{"compound": "Y2TeS2", "space_group": "Immm, No. 71", "system": "hole carriers", "method": "HSE06 with spin–orbit coupling", "Seebeck coefficient at 300 K (doping 1e+18 per cm³) [μV/K]": 460, "Seebeck coefficient at 300 K (doping 1e+19 per cm³) [μV/K]": 273, "Seebeck coefficient at 300 K (doping 1e+20 per cm³) [μV/K]": 152, "Seebeck coefficient at 300 K (doping 1e+21 per cm³) [μV/K]": 77}